| compound | symmetry | method | remark | ΔE_mix vs. P-4m2 MgCd3S4 and P-4m2 MgHg3S4 [meV/atom] |
|---|---|---|---|---|
| MgCdHg2S4 (magnesium cadmium mercury sulfide) | #115 | DFT-HSE06 | - | 0.898 |
| Mg2Cd5HgS8 | Fmm2 | LAK | doubtful: it includes the strain energy of another functional's geometry | 0.537 |
| Mg2CdHg5S8 | I-42m | vdW-DF2 | - | 1.303 |